First-principles data

A neutral Y vacancy in Y2Al3N5 (R-3m) (40-atom cell, from the pure elements) was studied in GGA-PBEsol, where its E$_f$ equals 7.23 eV.